Calculated properties

Within rVV10, C8H12O4 (space group P-1) (at 2 GPa) (remark: doubtful) is found to have a conduction-band effective mass of 4.00 m_0.

ZrSiC2 (space group P3m1) (+0.75% biaxial strain in the (0001) plane) was studied in r2SCAN meta-GGA, where its conduction-band effective mass equals 0.34 m_0.

Within DFT-LDA, orthorhombic Ta3N5 is found to have a conduction-band effective mass of 0.37 m_0.

Within DFT (PBEsol), CdPbCl6 (space group R-3) is found to have a conduction-band effective mass of 0.45 m_0.

Within HSE06+D3(BJ), C6H3Cl2NO2 (space group P2_1/m) (at 6 GPa) is found to have a conduction-band effective mass of 1.62 m_0.

Li2O (space group Pnma) (+1.5% uniaxial strain along [001]) was studied in DFT (PBEsol) (remark: doubtful: the differences between the cells may be largely numerical noise or rounding), where its conduction-band effective mass equals 0.78 m_0.

LaCu2BiS4 (space group P2/m) was studied in r2SCAN meta-GGA (remark: doubtful), where its conduction-band effective mass equals 0.26 m_0.

Within rev-vdW-DF2, ordered Sn0.25Ge0.75Se0.75Te0.25 (space group Pm) (+2.4% biaxial strain in the (001) plane) is found to have a conduction-band effective mass of 0.24 m_0.